DFT results

trigonal Mo2N [P-31m] by DFT-PBEsol → density of electronic states g(E) within roughly 0.2 eV on either side of the Fermi level 0.600 states/eV per atom
TaNbAu [P4/nmm], on the lattice of TaNbPd by SG4 → density of electronic states g(E) within roughly 0.2 eV on either side of the Fermi level 0.675 states/eV per atom
CuAsTe [P-3m1] by DFT-PBEsol → density of electronic states g(E) within roughly 0.2 eV on either side of the Fermi level 0.335 states/eV per atom, G_VRH 17.71 GPa, isotropic Young's modulus in the Voigt–Reuss–Hill (VRH) scheme 48.77 GPa, elastic stiffness constant C11 91.38 GPa, elastic stiffness constant C12 64.48 GPa, elastic stiffness constant C13 44.45 GPa
Hf2CrIn [P4/mmm], +2.4% uniaxial strain along [100], other dimensions held by DFT-HSE06 → density of electronic states g(E) within roughly 0.2 eV on either side of the Fermi level 0.366 states/eV per atom, mean carrier speed at the Fermi energy 4.590 10⁵ m/s, strain energy E_s 7.541 meV per atom, longitudinal stress in uniaxial tension (+) or compression (−) 5.073 GPa
monoclinic MoTa2ZrSi2 [Cm] by HSEsol → density of electronic states g(E) within roughly 0.2 eV on either side of the Fermi level 0.418 states/eV per atom
trigonal WTaSe2Te2 [P3m1] by MS-PBEl → density of electronic states g(E) within roughly 0.2 eV on either side of the Fermi level 0.509 states/eV per atom
monoclinic Al4MoTi3 [C2] by DFT (LDA) → density of electronic states g(E) within roughly 0.2 eV on either side of the Fermi level 0.880 states/eV per atom
γ′-Co3Ta, (111) in-plane biaxial strain of +0.8% by DFT-r2SCAN → density of electronic states g(E) within roughly 0.2 eV on either side of the Fermi level 0.702 states/eV per atom, mean carrier speed at the Fermi energy 2.948 10⁵ m/s, strain energy E_s 2.732 meV per atom, avg. in-plane stress (+ = tension) 4.568 GPa
tetragonal RuMo2Ti [I4/mmm], keeping the TiTa2Ru lattice by r²SCAN+SOC → density of electronic states g(E) within roughly 0.2 eV on either side of the Fermi level 0.534 states/eV per atom
YNiLiSi2 [I-4m2] by LAK → density of electronic states g(E) within roughly 0.2 eV on either side of the Fermi level 0.407 states/eV per atom
tetragonal GaMo2Ta [P4/mmm] by DFT-PBEsol → density of electronic states g(E) within roughly 0.2 eV on either side of the Fermi level 0.763 states/eV per atom, mean carrier speed at the Fermi energy 3.487 10⁵ m/s, G_VRH 92.60 GPa, isotropic Young's modulus in the Voigt–Reuss–Hill (VRH) scheme 244.0 GPa, elastic stiffness constant C11 306.6 GPa, elastic stiffness constant C12 180.1 GPa
cubic PdCoSi [F-43m], keeping the IrPdSi lattice by LDA+SOC → density of electronic states g(E) within roughly 0.2 eV on either side of the Fermi level 0.746 states/eV per atom, maximum site-projected spin moment 0.001 μB